Computed values

[r2SCAN on HSE06 geometries] bixbyite In₂O₃, substitutional Mo on the In site, charge +1, spin 1, on the In site with 6 O at a mean 2.19 Å, about C2 symmetry, nucleus: In with 6 O at 2.12 to 2.30 Å, 3.39 Å from the atom with the most spin, mean of 2 alike: indium-115 quadrupole coupling constant eQV_zz/h = -86.3 MHz, ∫(ρ↑ − ρ↓) dV over the atom's Voronoi cell = 0.007 electrons
[PBEsol on HSE06 geometries] ZnGaInO₄ (P2/m), O vacancy, Ga and Zn ordered in rows, charge +1, spin 1/2, on the O site with 3 In and 1 Zn at a mean 2.12 Å, about Cs symmetry, nucleus: In with 5 O at 2.12 to 2.22 Å, 3.42 Å from the atom with the most spin, mean of 2 alike (remark: this charge is never the stable one): indium-115 quadrupole coupling constant eQV_zz/h = 218 MHz, ∫(ρ↑ − ρ↓) dV over the atom's Voronoi cell = 0.100 electrons